DFT results

formula & symmetry & system & theory & max. atomic spin moment ms [Bohr magnetons] & strain energy Es [meV atom⁻¹] & mean in-plane normal stress in the tension-positive convention [GPa] \\
\hline
S2 Se2 Sn1 V1 & No. 164 & ε_biax = +1% in the (0001) plane & HSE06+D3(BJ) & 1.312 & 1.963 & 1.504 \\